DFT-r2SCAN predicts that the Ni-Pt compound Ni3Pt [Pmmn, #59] (remark: metallic, and in good metals electrons carry most of the heat) has a ratio of bulk to shear moduli (K/G) of 2.89, a longitudinal wave speed c_L of 4.93 km/s, a shear-wave speed c_s of 2.40 km/s, an average speed of sound of 2.69 km/s, a T_D of 351 K and a minimum lattice thermal conductivity κ_min of 1.0 W/mK.
DFT-r2SCAN predicts that the Rh-Ga-Al compound Rh5Ga4Al [P4/mmm, #123] (remark: metallic, and in good metals electrons carry most of the heat) has a ratio of bulk to shear moduli (K/G) of 2.52, a longitudinal wave speed c_L of 5.65 km/s, a shear-wave speed c_s of 2.88 km/s, an average speed of sound of 3.23 km/s, a T_D of 404 K and a minimum lattice thermal conductivity κ_min of 1.1 W/mK.
DFT-r2SCAN predicts that LaTiNbO6 (lanthanum titanium niobium oxide) [C2, #5] has a ratio of bulk to shear moduli (K/G) of 2.32, a longitudinal wave speed c_L of 6.17 km/s, a shear-wave speed c_s of 3.23 km/s, an average speed of sound of 3.61 km/s, a T_D of 455 K and a minimum lattice thermal conductivity κ_min of 1.3 W/mK.
DFT-r2SCAN gives the Zr-Ta-Co compound ZrTaCo4 [F-43m, #216] (remark: metallic, and in good metals electrons carry most of the heat) a ratio of bulk to shear moduli (K/G) of 2.48, a longitudinal wave speed c_L of 5.39 km/s, a shear-wave speed c_s of 2.76 km/s, an average speed of sound of 3.09 km/s, a T_D of 388 K and a minimum lattice thermal conductivity κ_min of 1.1 W/mK.